formula; case; functional; remark; result
an O vacancy with added N near the interface of amorphous ZrO2 on amorphous SiO2; 1.2 Å into the amorphous ZrO2 from interface 1; HISS; "one site in one model; the defect moves or rebonds away from this site; includes a wider rearrangement of the stack; an unsure charge correction; the same calculation in HSE06 missed its lab check"; "thermodynamic transition level ε(+5/+4) relative to the valence band maximum of amorphous ZrO2 2.20 eV; thermodynamic transition level ε(+4/-1) relative to the valence band maximum of amorphous ZrO2 2.95 eV"
interstitial O near the a-ZrO2/a-Al2O3 interface; 1.5 Å into the amorphous Al2O3 from interface 1, bonded to 1 Al + 3 Zr at charge +2, bonded to 3 Al + 1 Zr at charge -2; r²SCAN; "one site in one model; the glass itself may hold the carrier; the defect moves or rebonds away from this site; its depth differs with its charge; the same calculation in HSE06 missed its lab check"; thermodynamic transition level ε(+2/0) relative to the valence band maximum of amorphous ZrO2 0.26 eV